Computed values

r²SCAN+SOC run on Ba2MgCu2 [P4/mbm] finished: DOS near EF (about ±0.4 eV) = 0.672 states/eV per atom